Simulation summary

crystal	space group	case	method	remark	result
LaSc3N4	P4/mmm	lattice parameters set to YSc3N4 values	BLYP	-	DOS within ~0.2 eV of EF 0.149 states/eV per atom
Na2LiPSe4	I-4	-	PET-OMat-S (machine-learned potential)	doubtful: the cell is unstable against strain in DFT	G_VRH 7.93 GPa; E_Hill 21.30 GPa; elastic constant C11 42.49 GPa; elastic constant C12 14.08 GPa; elastic constant C13 18.54 GPa; elastic constant C33 23.19 GPa